DFT results

HSE12s predicts that ZnAl2O4 spinel has a calculated band gap Eg of 6.4 eV.